Cs₂Sr₂AsSb (space group P4mm) was studied in LDA, where its heat of formation equals -0.85 eV per atom. Hf4C3O (space group R-3m) was studied in SevenNet-0 (machine-learned potential), where its heat of formation equals -1.43 eV per atom. Within PBEsol, Li₃AsSSe₃ (space group Cm) is found to have a heat of formation of -0.72 eV per atom. TiW₂Ge₂ (space group P4/mbm) was studied in WC (remark: doubtful: it includes the strain energy of another functional's geometry), where its heat of formation equals -0.01 eV per atom.